Within HSE06-D3(BJ)//r²SCAN+rVV10, the reaction N-H* + Ru(EtCp)2 → N-Ru(EtCp)* + EtCpH (Ru(EtCp)2 = bis(ethylcyclopentadienyl)ruthenium) at a full inhibitor layer of butanoic acid (bound by nPrCOOH + NH2* → C4H7O2* + NH3; 4.3 per nm²), less one molecule per cell, on a-Si₃N₄ slab terminated by NH₂ (4.3 nm⁻²) and NH (4.3 nm⁻²) (1.16 nm² surface unit cell) (remark: not checked against measurements; its edge-sharing tetrahedra may be unusually reactive; one patch of a glass that a learned potential made; the separated products may be too high; the slab has a lower form) is found to have a ΔE_rxn (separated reactants → separated products) of 2.45 eV.

The reaction Si-C + H2 → Si-H + H-C of one molecule with one Si-C bond in silicon oxycarbide (amorphous, 9 at% C, 0 at% H, model formula Si₄₂C₁₀O₆₄) (local geometry of one 2.05 Å bond selected for an energetically low transition state: target Si linked to 2 O and 2 C, outgoing C to 4 Si with back bonds at 100°, 101° and 113° to the reacting bond) was studied in r²SCAN on r²SCAN+rVV10 geometries (remark: barely checked against measurements; the glass is a bond-switching model; other bonds change too; probably about 0.2 eV too low, to judge by coupled cluster on molecules), where its ΔE‡ (relative to the separated gas molecule and glass) equals 1.55 eV and its ΔE‡ relative to the molecule's lowest minimum beside the bond equals 1.58 eV.

an isolated Cu adatom on Rh(111) under 3% biaxial compressive strain was studied in transition-state theory on PBEsol (remark: not checked against measurements), where its Γ_hop per path in the easiest direction at 25 °C equals 2.6e+10 s⁻¹ and its Γ_hop per path in the easiest direction at 100 °C equals 6.2e+10 s⁻¹.

a pair of neutral Ag and Hf atoms in vacuum (vs. Ecm, classical scattering on the repulsive part of V(r), lowest state found) was studied in scalar-relativistic LDA (remark: not checked against measurements), where its elastic momentum-transfer cross section Qm at 100 eV equals 4.98 Å², its elastic momentum-transfer cross section Qm at 300 eV equals 3.29 Å², its elastic momentum-transfer cross section Qm at 1000 eV equals 1.95 Å² and its elastic momentum-transfer cross section Qm at 3000 eV equals 1.11 Å².

Within PBEsol on r²SCAN+rVV10 geometries, an isolated slab of 8 cation layers cleaved from bulk Fm-3m fluorite CeO₂ parallel to (110) (surface loading of 1 NH₃ for every 42 Å² of each face) (remark: not checked against measurements; sensitive to the arrangement of H) is found to have an absolute vacuum-level difference between the two surfaces of 0.00 eV.

Within optB88-vdW//rev-vdW-DF2, Mo((CH3)3CN)2(CH3NCH2)(N(CH3)2) adsorbed on Si-terminated Mo5Si3(110) (remark: the same calculation in rev-vdW-DF2 missed its lab check) is found to have a formation energy (reference phases: Mo(s), CH₄(g), NH₃(g), H₂(g)) of 8.30 eV.

I/Cu(110) with 1.4 I atoms nm⁻² adsorbed on the originally clean surface (surface unit cell of 0.72 nm²) was studied in r²SCAN+rVV10 (remark: this method missed its lab check on level shifts), where its work function (WF) equals 4.46 eV and its work function change relative to the unmodified surface equals -0.08 eV.

An O atom (bonded to 3 In; 2.83 Å from the defect) at an O vacancy (charge 0; the missing O was bonded to 2 In and 1 Ga; nearest metals Ga at 1.7 Å, In at 1.9 Å, In at 2.7 Å, In at 3.5 Å and In at 3.6 Å) in InGaZnO₄ (amorphous) was studied in LAK on r²SCAN geometries (remark: such values missed their lab check; a learned potential made the glass), where its ¹⁷O quadrupole coupling C_Q (eQV_zz/h) equals 4.78 MHz.